Computed values

## Co2YbO4 in P2/m
DFT-r2SCAN results
formation energy from the elements: -1.91 eV per atom

## AgHF2 in P63/mmc
SevenNet-0 (machine-learned potential) results
formation energy from the elements: -1.30 eV per atom

## Sc4SbTeSeS in P2/m
DFT-PBEsol results
formation energy from the elements: -1.47 eV per atom

## AlLa4SiNO8 in P2_1/c
MACE-MPA-0 (machine-learned potential) results
formation energy from the elements: -3.30 eV per atom

## LuScH2ClI3 in P3m1
DFT (LDA) results
remark: doubtful: it includes the strain energy of another functional's geometry
formation energy from the elements: -1.50 eV per atom

## Pt2IrSi4 in C2/m
PET-OMAD-S (machine-learned potential) results
formation energy from the elements: -0.62 eV per atom

## Al4Ni2MoTi in Pmm2
DFT-PBEsol results
formation energy from the elements: -0.35 eV per atom

## Al3NiTi2 in Cmmm
DFT-r2SCAN results
formation energy from the elements: -0.48 eV per atom

## In2AsSb in P4/nmm, orthorhombic Pmmn starting cell
SevenNet-0 (machine-learned potential) results
formation energy from the elements: -0.01 eV per atom

## Al4GaInN2P4 in Cm
rSCAN results
remark: doubtful: it includes the strain energy of another functional's geometry
formation energy from the elements: -0.71 eV per atom

## Fe5VTa4 in P4/mmm
DFT-PBEsol results
formation energy from the elements: -0.16 eV per atom

## CoHf2 in I4/mcm
DFT-PBEsol results
formation energy from the elements: -0.31 eV per atom

## Ba3C in Cmme
DFT-HSE06 results
formation energy from the elements: 0.62 eV per atom

## TaSn2ScO6 in Fm-3m
DFT (LDA) results
formation energy from the elements: -2.56 eV per atom

## ZrNi7 in P-6m2
GAM results
formation energy from the elements: -0.10 eV per atom

## VTiS3Se in Pm
r2SCAN+rVV10 results
formation energy from the elements: -1.27 eV per atom

## AlPt5 in P4/mmm
DFT-HSE06 results
remark: doubtful: it includes the strain energy of another functional's geometry
formation energy from the elements: -0.48 eV per atom

## CoBa4 in Pm-3m
DFT-HSE06 results
formation energy from the elements: 0.40 eV per atom

## Pt3HgMgSi in R3m
DFT-PBEsol results
formation energy from the elements: -0.58 eV per atom

## CdSiF6 in R-3
RPA@r2SCAN results
formation energy from the elements: -2.98 eV per atom

## Rh8HfMg3 in P3m1
vdW-DF results
remark: doubtful: it includes the strain energy of another functional's geometry
formation energy from the elements: -0.39 eV per atom

## Sn2CoRhBa in P4/nmm
SevenNet-l3i5 (machine-learned potential) results
formation energy from the elements: -0.38 eV per atom

## FeCaSrBeO6 in F-43m
SCAN results
remark: doubtful: it includes the strain energy of another functional's geometry
formation energy from the elements: -1.57 eV per atom

## InAlSi2S6 in P312
rev-vdW-DF2 results
formation energy from the elements: -0.80 eV per atom